First-principles data

Compound & Space group & System & Method & Remark & Energy of formation [eV per atom] \\
\hline
MgCdZn2S4 & P3m1 & - & SevenNet-0 (machine-learned potential) & - & -0.90 \\
Ga$_{2}$TeSe & - & two-dimensional (2D) nanosheet & PBEsol & - & -0.40 \\
InGaAlSb$_{3}$ & No. 156 & - & PBEsol+D3 & - & -0.08 \\
TiCrC$_{2}$ & No. 123 & - & PBE & doubtful & -0.33 \\
Ca$_{2}$CdSnF$_{8}$ & No. 99 & - & r2SCAN+rVV10 & doubtful: it includes the strain energy of another functional's geometry & -3.19 \\
Fe$_{5}$SnN$_{6}$ & No. 12 & - & PET-OMat-S (machine-learned potential) & - & 0.36 \\
RbCuAlN$_{2}$ & No. 115 & - & r2SCAN & doubtful: it includes the strain energy of another functional's geometry & -0.24 \\
Cd$_{4}$Pd$_{3}$AuPb$_{4}$ & No. 21 & - & r2SCAN & doubtful: it includes the strain energy of another functional's geometry & -0.20 \\